With r²SCAN molecular dynamics, we obtain for one impact of a neutral 25 eV He atom on Br-passivated 2×1 Si(100) surface with each dimer atom capped by a single Br (normal incidence, aimed 0.1 Å from the highest Si atom, on a line passing 0.77 Å from an Br 2.1 Å above the top and 0.10 Å from an Si at the top, slab at 0 K, depths below the host's highest atom, negative above it) (remark: one trajectory, not a mean) an E_kin,slab(t = 144.7 fs) of 3.17 eV.

With r²SCAN molecular dynamics, we obtain for one impact of a neutral 25 eV He atom on restructured a-Si3N4 with NH2 and NH (normally incident, aimed 1.12 Å from N at depth 4.2 Å and 0.41 Å from Si at depth 5.2 Å, substrate temperature 0 K, depths relative to the highest substrate atom, negative above it) (remark: the pseudopotentials make the closest collision's repulsion too low; one trajectory, not a mean; a learned potential made the glass) an E_kin,slab(t = 11.7 fs) of 0.02 eV, an E_kin,slab(t = 13.7 fs) of 0.27 eV, an E_kin,slab(t = 17 fs) of 2.04 eV, an E_kin,slab(t = 21.9 fs) of 4.66 eV, an E_kin,slab(t = 31.2 fs) of 3.64 eV and an E_kin,slab(t = 44 fs) of 5.09 eV.

With r²SCAN molecular dynamics, we obtain for one impact of a neutral 50 eV Ar atom on hydroxylated monoclinic HfO2(-111), 2.3 terminal and 2.3 bridging OH groups per square nanometre, after 3.1 OH-to-chlorine exchanges per square nanometre (perpendicular incidence, aimed 0.1 Å off the highest Hf atom, path 1.87 Å from O (at the top) and 0.10 Å from Hf (1.0 Å below the top), substrate at 0 K, depths from the host's highest atom, positive downward, negative above) (remark: the pseudopotentials make the closest collision's repulsion too high; the total energy wasn't well conserved; one trajectory, not a mean) an E_kin,slab(t = 416.9 fs) of 8.51 eV.

With r²SCAN molecular dynamics, we obtain for one impact of a neutral 15 eV Ar atom on tungsten (110) after deposition of 14.2 O per nm² onto the bare surface (0° incidence, line of flight 1.43 Å from an O atom sitting 1.2 Å above the top and 1.75 Å from another O atom sitting 1.2 Å above the top, T_slab = 0 K, depths below the topmost host atom (negative above)) (remark: one trajectory, not a mean) an E_kin,slab(t = 1.3 fs) of 0.00 eV, an E_kin,slab(t = 8.9 fs) of 0.00 eV, an E_kin,slab(t = 16.6 fs) of 0.03 eV, an E_kin,slab(t = 26.2 fs) of 0.99 eV, an E_kin,slab(t = 43.8 fs) of 3.13 eV and an E_kin,slab(t = 45.7 fs) of 3.62 eV.